aqueous Si(OH)F2-OSiH3 + HF reaction (Si–O cleavage, SiO2 cluster model), etchant 1 mol dm⁻³, 1 additional explicit solvent water, associative mechanism by PBE0-D3(BJ)/SMD//B3LYP-D4 (remark: this method missed its lab check) -> Gibbs energy of the third intermediate relative to the separated reactants (adduct, 25 °C) 30.6 kJ/mol, Gibbs energy of the product complex relative to the separated reactants (25 °C) 23.1 kJ/mol
the aqueous cleavage of the Ge-O bond of Ge(OH)F2-OSiH3 (a cluster model of SiGe's oxide) by acid hydrolysis with H3O⁺, 3 further explicit waters, etchant at 1 mol/L, associative path by ωB97M-V/C-PCM//B3LYP-D4 (remark: this method missed its lab check; probably too high, as the hydronium must stay beside the bond) -> Gibbs energy of the third intermediate relative to the separated reactants (adduct, 25 °C) 40.4 kJ/mol, Gibbs energy of the fourth transition state relative to the separated reactants (Ge-O breaks, 25 °C) 60.3 kJ/mol, Gibbs energy of the product complex relative to the separated reactants (25 °C) 56.2 kJ/mol
reaction of H2O2 with SiF3–OSi(OH)3 (model compound for SiO2) in water that cleaves the Si–O linkage but not the reagent's O–O bond, microsolvated by 3 extra waters, 1 mol/L etchant, associative route by PBE0-D3(BJ)/SMD//B3LYP-D4 (remark: this method missed its lab check) -> Gibbs energy of the third intermediate relative to the separated reactants (adduct, 25 °C) 48.0 kJ/mol, Gibbs energy of the fourth transition state relative to the separated reactants (Si-O breaks and H transfer, 25 °C) 59.6 kJ/mol, Gibbs energy of the product complex relative to the separated reactants (25 °C) 48.0 kJ/mol
scission of the Si-N bond of SiF3-N(SiH3)2 (a Si3N4 model cluster) by HF2⁻ in aqueous solution, microsolvated by 2 extra waters, 1 mol/L etchant, associative route by PBE0-D3(BJ)/SMD//B3LYP-D4 (remark: this method missed its lab check) -> Gibbs energy of the third intermediate relative to the separated reactants (adduct, 25 °C) -52.3 kJ/mol, Gibbs energy of the fourth transition state relative to the separated reactants (Si-N breaks, 25 °C) -42.7 kJ/mol, Gibbs energy of the product complex relative to the separated reactants (25 °C) -61.2 kJ/mol
Sc-O bond scission by aqueous HF2⁻ in Sc(OH)2(H2O)-OSi(OH)3 (a model cluster for Sc silicate), 1 M etchant, 3 more waters treated explicitly, bond from the metal to the incoming group forms first by PBE0-D3(BJ)/SMD//B3LYP-D4 (remark: this method missed its lab check; includes the metal's uptake of water; the metal may hold too few waters; forms with a further bridge, which can be much lower, were left out) -> Gibbs energy of the third intermediate relative to the separated reactants (with the bond whole and a new group other than water on the metal, 25 °C) -83.7 kJ/mol, Gibbs energy of the fourth transition state relative to the separated reactants (Sc-O breaks, 25 °C) -63.6 kJ/mol, Gibbs energy of the product complex relative to the separated reactants (25 °C) -85.7 kJ/mol
the aqueous cleavage of the Ta-O bond of TaO(OH)2-OTaO(OH)2 (a cluster model of Ta2O5) by HF2⁻, 3 further explicit waters, etchant at 1 mol/L, a path on which the metal first binds the new group by r²SCAN-D4/SMD//B3LYP-D4 (remark: this method missed its lab check; includes the metal's uptake of water; the metal may hold too few waters; forms with a further bridge, which can be much lower, were left out) -> Gibbs energy of the third intermediate relative to the separated reactants (with the bond whole and a new group other than water on the metal, 25 °C) -155.3 kJ/mol, Gibbs energy of the fourth transition state relative to the separated reactants (2 H transfers, 25 °C) -112.1 kJ/mol, Gibbs energy of the fourth intermediate relative to the separated reactants (with the bond whole and a new group other than water on the metal, 25 °C) -129.4 kJ/mol, Gibbs energy of the fifth transition state relative to the separated reactants (Ta-O breaks, 25 °C) -94.5 kJ/mol, Gibbs energy of the product complex relative to the separated reactants (25 °C) -130.4 kJ/mol
reaction of H2O2 with SiF3–OSiH3 (model compound for SiO2) in water that cleaves the Si–O linkage but not the reagent's O–O bond, microsolvated by 3 extra waters, 1 mol/L etchant, associative route by DLPNO-CCSD(T)/CBS//B3LYP-D4 plus ωB97M-V/SMD solvation (remark: this method missed its lab check) -> Gibbs energy of the third intermediate relative to the separated reactants (adduct, 25 °C) 62.6 kJ/mol, Gibbs energy of the fourth transition state relative to the separated reactants (Si-O breaks, 25 °C) 74.8 kJ/mol, Gibbs energy of the product complex relative to the separated reactants (25 °C) 61.0 kJ/mol
aqueous-phase reaction of H2O2 with the indium silicate model cluster In(OH)2(H2O)–OSi(OH)3 that breaks the In–O bond but preserves the O–O bond, 1 M etchant, 3 more waters treated explicitly, bond from the metal to the incoming group forms first by r²SCAN-D4/SMD//B3LYP-D4 (remark: this method missed its lab check; includes the metal's uptake of water; the metal may hold too few waters; forms with a further bridge, which can be much lower, were left out) -> Gibbs energy of the third intermediate relative to the separated reactants (with the bond whole and a new group other than water on the metal, 25 °C) -26.9 kJ/mol, Gibbs energy of the product complex relative to the separated reactants (25 °C) -33.2 kJ/mol